Computed values

DFT (PBEsol) gives Co13Fe3 (Amm2) a calculated density of 9.168 g/cc, a ⟨d_NN⟩ of 2.442 Å, a lattice constant a of 6.980 Å, a lattice constant b of 6.949 Å, a lattice parameter c of 6.972 Å and an average distance from the Co site to its 12 nearest neighbors of 2.461 Å. r2SCAN-L predicts that MgCd3Ga5 (Fmm2) (under +3.6% shear between [100] and [001]) has an electronic DOS in a window of about ±0.2 eV centered on the Fermi energy of 0.368 states/eV per atom.